Simulation summary

Compound, Case, Functional, Remark, ¹¹⁵In quadrupolar coupling constant C_Q [MHz], ηQ
amorphous InGaZnO4 (cooled at 3 K/ps), "In atom (bonded to 5 O; to 6 O without the defect; 2.52 Å from the defect) at interstitial H (charge -1; as a hydroxyl; nearest metals Ga at 2.4 Å, In at 2.5 Å, In at 2.8 Å, In at 3.2 Å and Zn at 3.3 Å)", DFT (r2SCAN), "such values missed their lab check, which had only other elements; a learned potential made the glass; it may ionize in a larger cell; metals trap two of the electrons, and in HSE06 such forms are almost never as stable as charge +1; includes a lasting rearrangement of the glass", -206, 0.77